## NaSn2As2 (R-3m), +1.5% biaxial strain in the (0001) plane
PBE results
DOS within ~0.2 eV of EF: 0.347 states/eV per atom

## Sr2TiNbO6 (P4/mmm), +1.5% (001) biaxial strain
PBE results
calculated band-gap energy: 0.0 eV

## Mg2CdZnS4 (R-3m)
PBEsol results
effective mass of electrons: 0.28 m0

## Na2CaVF7 (Imma)
r2SCAN results
maximum local spin moment: 1.850 μB

## Al3PAsSb (P3m1), +1% uniaxial strain along [11-20]
SCAN results
calculated band-gap energy: 0.8 eV

## Pt8Ge3Si5 (Pm), +1% uniaxial strain along [100]
PET-OMAD-S (machine-learned potential) results
atomic volume: 15 A^3/atom

## Sc8P3I3 (C2/m), -1% uniaxial strain along [001]
PBE results
atomic volume: 24 A^3/atom

## SrCd (Pm-3m)
r2SCAN results
formation energy per atom: -0.4 eV/atom